Compound & System & Functional & Remark & Mean size of the quadrupole coupling C_Q of ¹⁷O (over all) [MHz] & Mean size of the quadrupole coupling C_Q of ¹⁷O (over the 37 bonded to 3 metals) [MHz] & Mean size of the quadrupole coupling C_Q of ¹⁷O (over the 61 bonded to 4 metals) [MHz] & Mean size of the quadrupole coupling C_Q of ¹⁷O (over the 4 bonded to 5 metals) [MHz] \\
\hline
In-Ga-Zn oxide (amorphous, 4:1:1 metal atomic ratio) & 102 O atoms, non-defective cell, melt-quench realization 5 & r2SCAN with semicore states & such values missed their lab check; a learned potential made the glass & 3.15 & 4.57 & 2.38 & 1.67 \\